Computed values

- indium(III) antimonide (InSb): r²SCAN theoretical Vickers hardness (Hv, empirical model) 3.287 GPa, polycrystalline longitudinal elastic wave velocity vl 3.572 km s⁻¹, aggregate shear-wave velocity VS 1.975 km s⁻¹, Debye temperature ΘD from the average sound velocity 199.9 K [measured: Vickers hardness = 2.2 GPa (sphalerite, 50 g load), longitudinal speed of sound = 3.59 km/s (293 K), transverse speed of sound = 1.91 km/s (293 K), Debye temperature = 206 K (calorimetric, limit T to 0 K)]